First-principles data

Task: estimate the DFT-PBE result for Co3PtSiGe (space group Pm) (on the lattice of Co3NiSiGe).
Answer: magnetic moment 0.24 Bohr magnetons per atom

Task: estimate the GFN1-xTB (tight binding) result for zinc-blende germanium carbide (space group F-43m) ((110)-plane biaxial strain: -2.25%, cell clamped out of plane).
Answer: electron effective mass 0.36 m_e

Task: estimate the DFT-PBEsol result for MnFeAsCl (space group P3m1) (under 4 GPa pressure) (remark: doubtful).
Answer: electronic density of states near the Fermi level (within about 0.2 eV) 0.511 states/eV per atom and spin polarization P close to the Fermi level 8.24 %

Task: estimate the DFT-PBEsol result for HgBa2CdO4 (space group P4/mmm) (remark: doubtful).
Answer: ρ_calc 6.683 g cm⁻³

Task: estimate the DFT (LDA) result for Hf2AuAl3 (space group R-3m) ((11-20) biaxial strain, ε = +1.2%).
Answer: unit-cell parameter a 5.280 angstrom, c-axis length 12.73 angstrom, ρ_calc 10.39 g cm⁻³, avg. NN distance r_NN 2.750 angstrom, minimum first-shell coordination distance d_min of Hf 3.037 angstrom and longest Hf–neighbour distance in the first coordination sphere 3.265 angstrom

Q: What does RPBE give for ceria (CeO2) (space group Fm-3m) (+1.5% shear strain between [110] and [001])?
A: The ΔE vs. the undeformed cell is 0.426 meV/atom and the shearing stress (τ) is 0.614 GPa.

Task: estimate the DFT-r2SCAN result for a 2D sheet of Bi3AsSe6 (+4.8% uniaxial strain along the shortest lattice vector, other dimensions fixed) (remark: doubtful).
Answer: electron affinity 5.53 eV

Q: What does DFT-PBE give for hexagonal MnCoGe ((0001) biaxial strain, ε = +0.8%)?
A: The volume is 12.5 A^3/atom.

Q: What does optB88-vdW give for Rb5Cl3Br2 (space group Immm)?
A: The electron effective mass is 0.39 m_e.

Task: estimate the DFT-PBEsol result for Cs2BaSnI6 (space group P4/m) (on the lattice of Cs2PbSnI6).
Answer: calculated direct gap E_g,dir 1.457 eV

Task: estimate the DFT-PBE result for Sr2TiSnO6 (space group P4/mmm).
Answer: enthalpy of formation -2.66 eV per atom

Task: estimate the PET-OMat-S (machine-learned potential) result for Li2GaAlGe2 (space group F-43m).
Answer: volume 18.2 A^3/atom

Q: What does SCAN give for ZrPtS4 (space group C2/m) (+0.8% strain applied along the [001] axis)?
A: The electron effective mass is 0.41 m_e.

As measured, S (orthorhombic, Fddd) has a band gap of 2.6 eV.
Task: estimate the PBE+D3(BJ) result for elemental sulfur (space group C2/m).
Answer: calculated bandgap energy 0.00 eV

Q: What does MACE-MPA-0 (machine-learned potential) give for HfZrSi2S8 (space group I-4m2)?
A: The compression modulus is 72 GPa.

Task: estimate the DFT-PBEsol result for Cu2ZnTiS4 (space group I-42m) (remark: doubtful).
Answer: average ε_∞ 11.44